rhombohedral beryllium [R-3m], spin-orbit: if heavy by anisotropic Eliashberg theory in r2SCAN -> anisotropic Eliashberg Tc with the r2SCAN functional (incl. SOC correction, if any) 0.0 K
Al3Si [Pm-3m], spin-orbit: if heavy by anisotropic Eliashberg theory in r2SCAN -> anisotropic Eliashberg Tc with the r2SCAN functional (incl. SOC correction, if any) 6.8 K
monoclinic C3N2NbTi4 [C2/m] by anisotropic Eliashberg theory in r2SCAN -> anisotropic Eliashberg Tc with the r2SCAN functional (incl. SOC correction, if any) 4.2 K
InAs2Se2 [R-3m], spin-orbit: if heavy by anisotropic Eliashberg theory in r2SCAN -> anisotropic Eliashberg Tc with the r2SCAN functional (incl. SOC correction, if any) 1.4 K
hexagonal Al5Nb [P6_322] by anisotropic Eliashberg theory in r2SCAN -> anisotropic Eliashberg Tc with the r2SCAN functional (incl. SOC correction, if any) 13.7 K
tetragonal CoGe4Ni [P4/mmm], spin-orbit: if heavy by anisotropic Eliashberg theory in r2SCAN -> anisotropic Eliashberg Tc with the r2SCAN functional (incl. SOC correction, if any) 0.0 K
LiMgB2 [R3m], spin-orbit: if heavy by anisotropic Eliashberg theory in r2SCAN -> anisotropic Eliashberg Tc with the r2SCAN functional (incl. SOC correction, if any) 40.1 K
hexagonal B12MoNb4Sc [P6/mmm], spin-orbit: if heavy by anisotropic Eliashberg theory in r2SCAN -> anisotropic Eliashberg Tc with the r2SCAN functional (incl. SOC correction, if any) 21.7 K
tetragonal BaGe3Ru [I4mm], spin-orbit: if heavy by anisotropic Eliashberg theory in r2SCAN -> anisotropic Eliashberg Tc with the r2SCAN functional (incl. SOC correction, if any) 3.0 K
orthorhombic palladium monosilicide, spin-orbit: if heavy by anisotropic Eliashberg theory in r2SCAN -> anisotropic Eliashberg Tc with the r2SCAN functional (incl. SOC correction, if any) 0.2 K
hexagonal AlB6LiTi [P6mm], spin-orbit: if heavy by anisotropic Eliashberg theory in r2SCAN -> anisotropic Eliashberg Tc with the r2SCAN functional (incl. SOC correction, if any) 26.7 K
tetragonal titanium trialuminide [I4/mmm] by anisotropic Eliashberg theory in r2SCAN -> anisotropic Eliashberg Tc with the r2SCAN functional (incl. SOC correction, if any) 0.0 K
cubic Ga2Ni [Fm-3m], spin-orbit: if heavy by anisotropic Eliashberg theory in r2SCAN -> anisotropic Eliashberg Tc with the r2SCAN functional (incl. SOC correction, if any) 0.4 K
cubic GaGeNi [F-43m], spin-orbit: if heavy by anisotropic Eliashberg theory in r2SCAN -> anisotropic Eliashberg Tc with the r2SCAN functional (incl. SOC correction, if any) 0.8 K
rhombohedral C6CaY3 [R3c], spin-orbit: if heavy by anisotropic Eliashberg theory in r2SCAN -> anisotropic Eliashberg Tc with the r2SCAN functional (incl. SOC correction, if any) 26.3 K
cubic AgAlGa [F-43m], spin-orbit: if heavy by anisotropic Eliashberg theory in r2SCAN -> anisotropic Eliashberg Tc with the r2SCAN functional (incl. SOC correction, if any) 2.4 K